With r²SCAN+rVV10, we obtain for a free-standing rutile (P42/mnm) SnO₂(110) slab with 6 cation layers (2×1 cell with bare faces: 1 Ge substituted for Sn, 43 Å² cell, dopants in the central layers) (remark: not checked against measurements) a solution energy (taking up rutile GeO2 and giving off rutile SnO2) of 0.563 eV per Ge and a doping-induced change in vacuum-level offset (absolute value) of 0.08 eV.
Calculations on a shorted capacitor of wurtzite AlN (0001) between Pt(111) electrodes (8 cation planes thick, fcc Pt strained to fit the film, abrupt single-domain model, with 1/3 N removed and 1/3 O added for each outermost cation at its top interface, at the bottom electrode) with PBEsol with a finer k-mesh on r²SCAN+rVV10 geometries (remark: the same calculation in r2SCAN+rVV10 missed its lab check; an electrode reconstructed; includes any change in the interface's bonding) yield a Δφ_Bn on switching P from pointing toward the electrode to pointing away from it of -0.05 eV.